DFT results

optB86b-vdW gives MgYRh in P31m, no. 157 an average DOS within approximately ±0.4 eV of the Fermi level of 0.555 states/eV per atom.
revTPSS predicts that neutral antisite Y on the Ca sublattice (Y_{Ca}) in CaY2Al9 in R-3m, no. 166 (48 atoms/cell) has an average DOS within approximately ±0.4 eV of the Fermi level of 0.469 states/eV per atom.
AM05 gives Y substituting for La (Y_{La}) in LaScC in Pmmn, no. 59 (sublattice concentration 1/12) an average DOS within approximately ±0.4 eV of the Fermi level of 0.960 states/eV per atom.
PBEsol+SOC predicts that Ti3AuH3 in Pm-3n, no. 223 has an average DOS within approximately ±0.4 eV of the Fermi level of 0.547 states/eV per atom.
HSE gives a neutral vacancy on the Y sublattice (V_{Y}) in YAlSi2 in P-3m1, no. 164 (32 atoms/cell) (remark: doubtful) an average DOS within approximately ±0.4 eV of the Fermi level of 0.186 states/eV per atom.
r²SCAN+SOC predicts that Cu substituting for Au (Cu_{Au}) (6-fold site) in Ni3Au3Te8 in R-3m, no. 166 (sublattice concentration 1/6) has an average DOS within approximately ±0.4 eV of the Fermi level of 0.609 states/eV per atom.
r²SCAN gives the (11-20) face of Sc2AsTe in P63/mmc, no. 194 (7.8 Å thick film) an average DOS within approximately ±0.4 eV of the Fermi level of 0.563 states/eV per atom.
r²SCAN predicts that a neutral Bi-on-In antisite in In2BiTe in R-3m (28-atom cell) (remark: doubtful) has an average DOS within approximately ±0.4 eV of the Fermi level of 0.375 states/eV per atom.
TASK gives FePt3 in P4/mmm, no. 123 an average DOS within approximately ±0.4 eV of the Fermi level of 0.637 states/eV per atom and a maximum atom-resolved spin moment of 3.705 μ_B. As measured, FePt3 (Cu3Au type, Pm-3m) has an ordered moment of 3.3 μB (for Fe, 0 K, saturation moment).
AM05 gives a neutral native Y interstitial (Y_{i}) in La5YAs6 in C2/m, no. 12 (36 atoms/cell) an average DOS within approximately ±0.4 eV of the Fermi level of 0.257 states/eV per atom.
GGA-PBEsol gives Au substituting for Co (next to 2 Co, 4 Fe and 6 Pd) in Fe2Co3Pd3 in P-4m2 (1 in 12) an average DOS within approximately ±0.4 eV of the Fermi level of 0.828 states/eV per atom, a spin polarization near the Fermi level of -57.91 %, a total magnetic moment per cell of 45.89 μ_B and a maximum atom-resolved spin moment of 3.080 μ_B.
HSE gives Ti2TaRu4Al in P4/mmm, no. 123 an average DOS within approximately ±0.4 eV of the Fermi level of 0.087 states/eV per atom.